Simulation summary

## Mg3Y3Pd2Au [P-62m, hexagonal]
r2SCAN-L results
density of states N(E) averaged over approximately E_F ± 0.2 eV: 0.822 states/eV per atom

## AsP3 [P-1, triclinic]
r2SCAN+D3(BJ) results
computed band gap E_g: 0.0 eV

## FePt2 [I4/mmm, tetragonal], (001) face, thickness t = 5.7 Å
hybrid DFT (HSE06) results
remark: doubtful
E_vac − E_F: 5.1 eV

## Y4ZnAl3 [P4/mmm], (110) surface, 5.0 Å film
hybrid DFT (HSE06) results
remark: doubtful
density of states N(E) averaged over approximately E_F ± 0.2 eV: 0.593 states/eV per atom

## PtNiCu3 [C2, monoclinic], point defect Pd_Ni, substitution level 1/7
DFT (PBEsol) results
density of states N(E) averaged over approximately E_F ± 0.4 eV: 0.913 states/eV per atom

## Ag6InGa8 [R-3, rhombohedral], point defect V_Ag⁰, 30-atom simulation cell, with respect to the elemental phases
BEEF-vdW results
remark: doubtful: it includes the strain energy of another functional's geometry
defect formation energy: 0.1 eV

## TaPd3 [P6_3/mmc, hexagonal]
PET-OMat-S (machine-learned potential) results
G_H: 83.97 GPa
Young's modulus (Voigt–Reuss–Hill average): 222.3 GPa
elastic stiffness coefficient c11: 356.2 GPa
elastic stiffness coefficient c12: 159.9 GPa
elastic stiffness coefficient c13: 128.6 GPa
elastic stiffness coefficient c33: 348.9 GPa

## MnPtCuAl [F-43m, cubic], (110) face, thickness t = 4.2 Å
PBEsol+SOC results
total magnetic moment per atom: 1.1 μB/atom

## PdPt3Cu2Al2 [Fmm2, orthorhombic]
DFT (r2SCAN) results
E_form: -0.7 eV per atom

## Hg2SiTe4 [I-42m, tetragonal], (101) face, thickness t = 11.1 Å
hybrid DFT (HSE06) results
computed band gap E_g: 1.8 eV

## ReAl12 [Im-3, cubic], (001) face, thickness t = 3.7 Å
hybrid DFT (HSE06) results
computed band gap E_g: 0.0 eV

## ordered Sn0.5Ge0.5 [P6_3mc, hexagonal], (10-10) face, 11.2 Å slab, dangling bonds saturated with H
DFT (r2SCAN) results
E_vac − E_CBM: 3.9 eV